First-principles data

At the r2SCAN+rVV10 level, C6H4HgN4S2 in C2/c shows a bulk over shear modulus of 1.87, a longitudinal sound speed of 2.98 km/s, a transverse sound speed of 1.67 km/s, a mean sound speed of 1.85 km/s, a Debye temperature of 233 K and a minimum lattice thermal conductivity of 0.63 W/(m K). At the r2SCAN+U level, Ra2MgPuO6 in Fm-3m shows a nearest neighbours (Pu–O) of 2.08 Å, a nearest neighbours (Mg–O) of 2.16 Å and a nearest neighbours (Ra–O) of 2.99 Å. According to r2SCAN+rVV10, AgCuGe2Te4 in Fmm2 has a states at Fermi level with spin-orbit coupling of 0.20 per eV per atom. At the DFT-r2SCAN level, Ba3SrTa2O9 in P63/mmc shows a field gradient Vzz (Sr) of -10.4 ×10²¹ V/m², a field gradient's asymmetry (Sr) of 0.00, a quadrupole coupling size (Sr) of 76.5 MHz, a highest NQR line (Sr) of 12.7 MHz, a field gradient Vzz (Ta) of 14.3 ×10²¹ V/m² and a field gradient's asymmetry (Ta) of 0.00. At the DFT-r2SCAN level, Pt2ZnIn in I4/mmm shows a unscreened plasma energy of free electrons of 7.40 eV, a least unscreened plasma energy over polarisations of 6.19 eV, a lowest plasmon of 13.92 eV, a plasmonic quality −ε1/ε2 at 633 nm of 0.40, a sunlight absorbed by an opaque piece of 36 % and a daylight through a 10 nm film of 41 %. At the DFT-r2SCAN level, Pd2RhSn in I-4m2 shows an absorption of a small sphere in water (400 to 700 nm) of 19 μm²/μm³ and an absorption of a small sphere in water (700 to 1350 nm) of 5.7 μm²/μm³. According to r2SCAN+rVV10, KLiHg2Br6 in R-3 has a quadrupole coupling size (Li) of 0.0066 MHz, a highest NQR line (Li) of 0.0033 MHz, a field gradient Vzz (Br) of 37.3 ×10²¹ V/m², a field gradient's asymmetry (Br) of 0.17, a quadrupole coupling size (Br) of 278 MHz and a highest NQR line (Br) of 140 MHz. At the r2SCAN+rVV10 level, C8H5NO8U in C2/c shows a shear modulus of 12.5 GPa, a Young's modulus of 32.7 GPa, a Poisson ratio of 0.31, a density of 3.14 g/cm³, a hydrostatic bulk modulus of 18.1 GPa and a universal anisotropy index of 11.